r²SCAN on HSE06 geometries run on indium gallium zinc oxide (InGaZnO4) in P2/m, #10, S-on-O substitution, Ga and Zn ordered in rows, charge +1, spin 1/2, on the O site with 2 Ga and 2 Zn at a mean 2.03 Å, about Cs symmetry, nucleus: Zn with 4 O at 1.91 to 2.02 Å and 1 S at 2.46 Å, 2.46 Å from the atom with the most spin (remark: this charge is never the stable one; the isotropic part lacks core polarization) finished: isotropic hyperfine coupling constant of ⁶⁷Zn = -30.1 MHz, Zn-67 anisotropic HFCC A_dip (A∥ = A_iso + 2A_dip) = 6.75 MHz
DD-PBE0 on HSE06 geometries run on wurtzite ZnO in P63mc, Ag on Zn's site, charge 0, spin 1/2, about C3v symmetry, nucleus: Zn with 4 O at 1.94 to 1.98 Å, 3.3 Å from the atom with the most spin, mean of 6 alike (remark: the isotropic part lacks core polarization) finished: isotropic hyperfine coupling constant of ⁶⁷Zn = -1.54 MHz, Zn-67 anisotropic HFCC A_dip (A∥ = A_iso + 2A_dip) = -0.10 MHz